[DFT (r2SCAN)] VRh2Ga (space group No. 123), (110) surface plane, slab thickness = 5.9 Å: surface energy = 2.15 J/m2
[r2SCAN+SOC] Sc5PtNi4 (space group No. 123), neutral missing Sc atom (VSc) (site 3 of 3), periodic cell with 40 atoms: density of states within about 0.4 eV of the Fermi energy = 0.639 states/eV per atom